DFT results

formula  case  theory  remark  result
polar orthorhombic Hf<sub>0.5</sub>Zr<sub>0.5</sub>O<sub>2</sub> (space group 29) with cation-site Al at 6.25% and compensating O vacancies on 1.56% of the O sublattice  unstressed, disorder represented by a single Hf<sub>15</sub>Zr<sub>15</sub>Al<sub>2</sub>O<sub>63</sub> quasirandom cell  DFT-HSE06  -  mean static dielectric constant at fixed strain 24.8; low-frequency dielectric constant along [100], the long axis, at constant strain 19.8; ε<sub>22</sub>(0), electronic plus ionic, at fixed strain 25.6; clamped static relative permittivity along the polar axis c 28.9
polar orthorhombic HfO<sub>2</sub> (space group 29) with cation-site La at 6.25% and compensating O vacancies on 1.56% of the O sublattice  (001) film, -1% biaxial strain, one Hf<sub>30</sub>La<sub>2</sub>O<sub>63</sub> SQS  DFT (LDA)  not checked against measurements  mean static dielectric constant at fixed strain 21.4; film k value (static, out-of-plane, fixed strain) 22.4; orientationally averaged ε<sub>∞</sub> 5.15; low-frequency dielectric constant along [100], the long axis, at constant strain 19.2; ε<sub>22</sub>(0), electronic plus ionic, at fixed strain 22.7; clamped static relative permittivity along the polar axis c 22.4
Sc/Sb co-substituted anatase TiO<sub>2</sub> with 1 Sc and 1 Sb on the Ti sublattice per 8 f.u.  most stable configuration found, fully relaxed cell, monoclinic Cm, parent anatase axes with a ≤ b, monodomain, constant strain, T = 0 K  DFT-PBEsol  the same calculation in r2SCAN+rVV10 missed its lab check; a very soft mode makes the permittivity uncertain along one axis; functionals disagree over twofold along one direction; the cell is polar, so this may be a frozen ferroelectric's response  average static dielectric constant 257; ε<sub>a</sub>(0) 670; static permittivity in the b direction 78.8; c-axis static κ 22.3
polar orthorhombic (Pca21) Hf0.5Zr0.5O2 with La on 6.25% of the cation sites and compensating vacancies on 1.56% of the O sites  (001) film at -1% biaxial strain, one quasi-random Hf15Zr15La2O63 cell  DFT-PBEsol  not checked against measurements  mean static dielectric constant at fixed strain 24.4; film k value (static, out-of-plane, fixed strain) 26.3; orientationally averaged ε<sub>∞</sub> 5.30; low-frequency dielectric constant along [100], the long axis, at constant strain 21.4; ε<sub>22</sub>(0), electronic plus ionic, at fixed strain 25.4; clamped static relative permittivity along the polar axis c 26.3
SrTiO<sub>3</sub> with the perovskite structure  (001) film clamped to the lattice of SrRuO3, space group Cc, pseudocubic axes a ≤ b, single domain at 0 K and fixed strain  DFT-PBEsol  the same calculation in r2SCAN+rVV10 missed its lab check; functionals disagree over twofold along one direction; functionals disagree on how polar it is; the cell is polar, so this may be a frozen ferroelectric's response; its symmetry isn't settled; omits the quantum motion that keeps real SrTiO3 non-polar  average static dielectric constant 287; out-of-plane static dielectric constant 257; ε<sub>a</sub>(0) 300; static permittivity in the b direction 303; c-axis static κ 257
rutile TiO2 with 1 Ge for Ti in 8 formula units  (110) film at +2% biaxial strain, space group C2/m, the ideal rutile cell's axes a ≤ b, single domain at 0 K and fixed strain  r2SCAN+rVV10 with PBEsol's Born charges and ε∞  this method missed its lab check; functionals disagree on whether it's polar; for one orientation of the dopants; the soft mode is very sensitive to the pseudopotentials; undoped rutile TiO2 comes out much too soft  average static dielectric constant 660; out-of-plane static dielectric constant 130; ε<sub>a</sub>(0) 339; static permittivity in the b direction 339; c-axis static κ 1310
tetragonal (P42/nmc) HfO2  stress-free  DFT (LDA)  the same calculation in r2SCAN+rVV10 missed its lab check; functionals disagree widely  mean static dielectric constant at fixed strain 56.2; ε<sub>min</sub>^S (static, smallest principal value) 18.1; intermediate principal static κ at fixed strain 74.1; largest eigenvalue of the static dielectric tensor at fixed strain 76.4
indium-doped HfO<sub>2</sub>, monoclinic P21/c polymorph, 6.25% cation-site substitution, 1.56% of O sites vacant as compensation  polar-phase (111) in-plane lattice, ε<sub>∥</sub> = +2%, this phase in its lowest-energy epitaxial orientation, single quasirandom Hf<sub>30</sub>In<sub>2</sub>O<sub>63</sub> supercell  r2SCAN+rVV10  not checked against measurements  mean static dielectric constant at fixed strain 18.0; zero-frequency out-of-plane permittivity, strain-clamped, with long axis roughly 55° and twofold axis roughly 55° from the film normal and the normal in the obtuse monoclinic angle 18.7; orientationally averaged ε<sub>∞</sub> 4.68; ε<sub>min</sub>^S (static, smallest principal value) 15.4; intermediate principal static κ at fixed strain 18.9; largest eigenvalue of the static dielectric tensor at fixed strain 19.9